Compound & System & Functional & Remark & Change in adsorption energy from the clean surface (positive if weaker) [eV] \\
\hline
NH3 adsorbed on Ru(0001) precovered with 1.3 cod per nm² & 1.59 nm² cell, cod: 1,5-cyclooctadiene & optB88-vdW//rev-vdW-DF2 & the same calculation in rev-vdW-DF2 missed its lab check on clean surfaces; the clean surface's cell may differ in width & 0.21 \\